Calculated properties

compound  space group  method  atomic volume [Å^3/atom]
Mn2Ni3Bi4  P42/m, #84  DFT-r2SCAN  21.0